Simulation summary

With LAK, we obtain for the (11-20) surface of SrGe2 [R-3m] (8.2 Å film) an electron affinity χ of 3.22 eV.

Calculations on the (110) surface plane of B2NP [Pmc2_1] (12.5 Å thick) with HLE17 yield an electron affinity χ of 4.89 eV.

With r²SCAN, we obtain for the (010) surface plane of K2AuAgO4 [Amm2] (8.6 Å thick) an electron affinity χ of 3.33 eV.

With r²SCAN, we obtain for the (11-20) surface of CsScS2 [P63/mmc] (9.6 Å film) an electron affinity χ of 2.05 eV.

Calculations on the (100) surface plane of Rb2PtAs2 [Cmcm] (6.6 Å thick) with HISS yield an electron affinity χ of 0.98 eV.

With PBEsol, we obtain for the (100) surface plane of ScBiO3 [Pnma] (8.8 Å thick) an electron affinity χ of 3.40 eV.

With LDA, we obtain for the (100) surface plane of Ca2HfO4 [Pbam] (5.7 Å thick) an electron affinity χ of 3.43 eV.

With HSE06, we obtain for an ultrathin sheet of ordered W0.5Mo0.5Te2 an electron affinity χ of 3.68 eV.

Calculations on the (010) surface plane of Sr2ZnNBi [P2_1/m] (4.2 Å thick) with HISS yield an electron affinity χ of 1.83 eV.

Calculations on the (100) surface plane of Tl2HSBr [P2_1/m] (12.0 Å thick) with r²SCAN+rVV10+SOC yield an electron affinity χ of 3.03 eV.

With PBEsol, we obtain for the (001) surface plane of KHgSe [C2/m] (14.5 Å thick) an electron affinity χ of 2.48 eV.

Calculations on a film with its surfaces parallel to the (11-20) planes of CdInPSe (approximately 8 Å thick, indexed in the ordered unit cell, with Sb on the outermost P sites) with r²SCAN yield an electron affinity χ of 3.71 eV.

With r²SCAN, we obtain for the (100) surface plane of CoI2O6 [P2_1] (10.8 Å thick) an electron affinity χ of 3.82 eV.

Calculations on the (100) surface plane of Ga3NAsSb [Imm2] (5.6 Å thick) with r²SCAN yield an electron affinity χ of 4.58 eV.

Calculations on the (100) surface plane of CdAs2 [P4_12_12] (8.4 Å thick) with mTASK yield an electron affinity χ of 3.83 eV.

Calculations on the (110) surface plane of Cs2MnBr6 [Fm-3m] (11.2 Å thick) with PBEsol yield an electron affinity χ of 5.47 eV.

With HSE06, we obtain for the (010) surface plane of CuCdGaS3 [Cm] (7.7 Å thick) an electron affinity χ of 3.61 eV.

With HSE06, we obtain for the (11-20) surface plane of InSbTe2 [R3m] (6.4 Å thick) an electron affinity χ of 4.13 eV.

Calculations on the (110) surface plane of LiAlO2 [I4_1/amd] (6.9 Å thick) with LAK yield an electron affinity χ of 1.85 eV.

Calculations on the (001) surface of Ag4TeO5 [I4/m] (7.8 Å film) with PBEsol yield an electron affinity χ of 5.46 eV.

With HISS, we obtain for the (100) surface plane of Li2CdSiS4 [I-4] (5.6 Å thick) an electron affinity χ of 2.55 eV.

Calculations on the (001) surface of Sr2Pb [Pnma] (5.0 Å film) with LDA yield an electron affinity χ of 0.87 eV.

Calculations on the (110) surface of Mg2C [Fm-3m] (15.3 Å film) with HSE06 yield an electron affinity χ of 3.00 eV.

Calculations on the (001) surface plane of GeSi2O6 [C2/c] (9.0 Å thick) with PBEsol yield an electron affinity χ of 5.90 eV.

Calculations on the (110) surface plane of BiSO3F [P2_1/m] (7.6 Å thick) with r²SCAN yield an electron affinity χ of 2.71 eV.

Calculations on the (110) surface plane of Mg2TaN3 [C2/c] (14.9 Å thick) with r²SCAN+SOC yield an electron affinity χ of 2.14 eV.

Calculations on the (010) surface of Ag2CdSiS3Se [Cm] (3.9 Å film) with PBEsol yield an electron affinity χ of 3.61 eV.

With MS1, we obtain for the (11-20) surface plane of BaSrSbI [R3m] (4.9 Å thick) an electron affinity χ of 1.90 eV.

Calculations on the (11-20) surface of Pb4SSe2Te [R3m] (10.8 Å film) with HSE06 yield an electron affinity χ of 3.70 eV.

Calculations on the (010) surface plane of Bi2SSe2 [Pnma] (6.1 Å thick) with r²SCAN+D3(BJ)-ATM yield an electron affinity χ of 3.56 eV.

Calculations on the (001) surface plane of CaTl2Br4 [C2/m] (15.8 Å thick) with LDA yield an electron affinity χ of 2.95 eV.

With HISS, we obtain for the (11-20) surface plane of Sr2YSbO6 [R-3] (11.7 Å thick) an electron affinity χ of 2.38 eV.